Formula; Case; Method; Remark; Electron affinity [eV]
Hf1 S4 Sn1; nanosheet; PBE; -; 6.3
Se1 Te1 W1; nanosheet, +1.2% in-plane biaxial strain; PBEsol+SOC; -; 3.8
Ge1 Sb2 Se1 Te3; nanosheet, uniaxial strain of +1% parallel to the shortest primitive vector; PBE0@PBE; doubtful; 4.8
ordered Sb₂Se₁.₅Te₁.₅; nanosheet, +1.5% in-plane biaxial strain; LDA; -; 5.1
Bi1 Sb2 Sc1 Te6; nanosheet; HSE06; doubtful; 4.4
O4 Sn3 Zn1; nanosheet, +3% in-plane biaxial strain; r2SCAN+rVV10; doubtful; 2.7
ordered Cd₀.₅Zn₀.₅I₂; nanosheet; PBE+U; -; 3.9
Mg1 S2 Sn1; nanosheet, ε = +4% along the shortest lattice translation, zero transverse strain; PBE+rVV10L; doubtful; 4.8